AlB5As6 (space group Pm), (100)-plane biaxial strain: +2%
functional: GFN1-xTB (tight binding)
energy difference ΔE with respect to the unstrained lattice: 10.30 meV atom⁻¹
mean in-plane stress (negative in compression): 5.552 GPa

tricalcium tungstate (Ca3WO6) (space group R-3), (0001)-plane biaxial strain: -1%
functional: DFT-PBEsol
energy difference ΔE with respect to the unstrained lattice: 1.811 meV atom⁻¹
mean in-plane stress (negative in compression): -1.830 GPa

LaSb5O12 (space group R-3m), (0001)-plane biaxial strain: +1.2%
functional: CHGNet 0.3.0+D3(BJ) (machine-learned potential)
energy difference ΔE with respect to the unstrained lattice: 2.234 meV atom⁻¹
mean in-plane stress (negative in compression): 2.113 GPa

Ni2Cu2N (space group P4/mmm), +1.6% uniaxial strain along [110]
functional: SevenNet-l3i5 (machine-learned potential)
energy difference ΔE with respect to the unstrained lattice: 0.655 meV atom⁻¹
uniaxial tensile stress (negative in compression): 1.218 GPa

HfZrNb2O8 (space group Amm2), +1% biaxial strain in the (001) plane
functional: PET-MAD-S 1.6 (machine-learned potential)
energy difference ΔE with respect to the unstrained lattice: 3.832 meV atom⁻¹
mean in-plane stress (negative in compression): 5.637 GPa

WMoCo6 intermetallic (space group P-6m2), [11-20] axis strained by +2%, remaining dimensions unchanged
functional: MACE-MPA-0 (machine-learned potential)
energy difference ΔE with respect to the unstrained lattice: 6.243 meV atom⁻¹
uniaxial tensile stress (negative in compression): 8.357 GPa

mercury zinc telluride (HgZn5Te6) (space group Cm), (100) biaxial strain, ε∥ = -3%, ε⊥ = 0
functional: PET-MAD-S 1.6+D3(BJ) (machine-learned potential)
energy difference ΔE with respect to the unstrained lattice: 20.09 meV atom⁻¹
mean in-plane stress (negative in compression): -3.921 GPa

CsPbBr2I (space group P4/mmm), [110] axis strained by +1.6%, remaining dimensions unchanged
functional: PET-MAD-S 1.6 (machine-learned potential)
energy difference ΔE with respect to the unstrained lattice: 1.048 meV atom⁻¹
uniaxial tensile stress (negative in compression): 0.479 GPa

WZ gallium(III) arsenide, +6.75% [11-20]/[1-100] shear strain
functional: MACE-MPA-0 (machine-learned potential)
energy difference ΔE with respect to the unstrained lattice: 10.27 meV atom⁻¹
shear stress σs: 2.056 GPa

AgCu2Sn intermetallic (space group Pmn21), (001)-plane biaxial strain: +1%
functional: PET-OMAD-S (machine-learned potential)
energy difference ΔE with respect to the unstrained lattice: 1.312 meV atom⁻¹
mean in-plane stress (negative in compression): 1.439 GPa

Ge3Si (space group C2/m), (100) biaxial strain, ε∥ = +1.6%, ε⊥ = 0
functional: PET-OMAD-S (machine-learned potential)
energy difference ΔE with respect to the unstrained lattice: 5.910 meV atom⁻¹
mean in-plane stress (negative in compression): 2.599 GPa

elpasolite Cs2LiYCl6 (space group Fm-3m), -0.5% biaxial strain in the (110) plane
functional: MACE-MPA-0 (machine-learned potential)
energy difference ΔE with respect to the unstrained lattice: 0.165 meV atom⁻¹
mean in-plane stress (negative in compression): -0.173 GPa

Zr2Fe3Ga intermetallic (space group P63/mmc), (10-10) biaxial strain, ε∥ = +2.4%, ε⊥ = 0
functional: SevenNet-l3i5 (machine-learned potential)
energy difference ΔE with respect to the unstrained lattice: 15.89 meV atom⁻¹
mean in-plane stress (negative in compression): 6.659 GPa

scandium indium hafnium nitride (Sc2InHf2N5) (space group R-3m), ε_[11-20] = -1%, uniaxial
functional: DFT-PBE
energy difference ΔE with respect to the unstrained lattice: 1.363 meV atom⁻¹
uniaxial tensile stress (negative in compression): -3.223 GPa

sodium lanthanum hafnium oxide (NaLaHf2O6) (space group I-42m), (110)-plane biaxial strain: +1%
functional: SevenNet-0 (machine-learned potential)
energy difference ΔE with respect to the unstrained lattice: 2.892 meV atom⁻¹
mean in-plane stress (negative in compression): 3.382 GPa

Ruddlesden–Popper Sr4V3O10, (001)-plane biaxial strain: +0.5%
functional: SevenNet-l3i5 (machine-learned potential)
energy difference ΔE with respect to the unstrained lattice: 0.310 meV atom⁻¹
mean in-plane stress (negative in compression): 0.782 GPa

GeSi2 (space group Cm), ε_[100] = -2%, uniaxial
functional: GFN1-xTB (tight binding)
energy difference ΔE with respect to the unstrained lattice: 2.928 meV atom⁻¹
uniaxial tensile stress (negative in compression): -2.070 GPa

indium gallium aluminum oxide (In2GaAlO6) (space group P-6m2), (0001) biaxial strain, ε∥ = -4.5%, ε⊥ = 0
functional: DFT (LDA)
energy difference ΔE with respect to the unstrained lattice: 80.25 meV atom⁻¹
mean in-plane stress (negative in compression): -28.92 GPa

A15 Nb3Sb, (001)-plane biaxial strain: -1.2%
functional: DFT (LDA)
energy difference ΔE with respect to the unstrained lattice: 6.512 meV atom⁻¹
mean in-plane stress (negative in compression): -5.014 GPa

scandium indium nitride (Sc2InN3) (space group C2/m), +3% [001]/[010] shear strain
functional: PET-OMAD-S (machine-learned potential)
energy difference ΔE with respect to the unstrained lattice: 4.519 meV atom⁻¹
shear stress σs: 4.126 GPa

ZrMoN2 (space group P-6m2), +3% shear strain between [1-100] and [11-20]
functional: PET-MAD-S 1.6 (machine-learned potential)
energy difference ΔE with respect to the unstrained lattice: 3.800 meV atom⁻¹
shear stress σs: 3.808 GPa

SnGeGaSb3Te8 (space group Pm), ε_[010] = -1.2%, uniaxial
functional: PBE+D3(BJ)
remark: doubtful
energy difference ΔE with respect to the unstrained lattice: 0.643 meV atom⁻¹

tantalum vanadium molybdenum silicide (TaVMoSi6) (space group P2), (001)-plane biaxial strain: +2.4%
functional: PET-OMat-S (machine-learned potential)
energy difference ΔE with respect to the unstrained lattice: 20.67 meV atom⁻¹
mean in-plane stress (negative in compression): 9.662 GPa

niobium tungsten molybdenum selenide (NbW2MoSe8) (space group Pmm2), (010)-plane biaxial strain: -0.75%
functional: PBE+D3(BJ)
energy difference ΔE with respect to the unstrained lattice: 1.679 meV atom⁻¹
mean in-plane stress (negative in compression): -1.708 GPa